Simulation summary

At the r²SCAN level, VCd2BiO6 (space group Cmc2_1, #36) (window: 700 1400) shows an absolute Raman efficiency of the dominant line in the 700–1400 cm⁻¹ window of 254.7 10⁻⁹ per cm and steradian, a total Raman scattering efficiency in the 700–1400 cm⁻¹ range (excluding LO modes) of 515.1 10⁻⁹ per cm and steradian, a fraction of the full spectrum's integrated Raman intensity due to the strongest line from 700 to 1400 cm⁻¹ of 15 % and an ω_max(Γ) without LO-TO splitting of 870 cm-1.